Simulation summary

With r2SCAN meta-GGA, we obtain for Be on the Al site in Al7BN8 [Cm, monoclinic] (ordered-alloy cell, site 4b, N coordination number 4, mean interatomic distance to these N atoms 1.90 Å) a nearest-neighbour Be–N distance, charge state +2 of 1.63 Å, an off-center displacement of Be (charge state +2) of 0.24 Å, a nearest-neighbour Be–N distance, charge state +1 of 1.68 Å and an off-center displacement of Be (charge state +1) of 0.13 Å.